Simulation summary

* TiTa4N3 (space group R-3m): r2SCAN density 13.63 g/cm³, energy above competing phases 84 meV/atom, cohesive energy 7.54 eV/atom, states at Fermi level 0.48 per eV per atom
* chalcopyrite GaAs0.5P0.5: DD-RSH-CAM with spin-orbit coupling calculated excess of the least direct gap over the band gap by DD-RSH-CAM 0.00 eV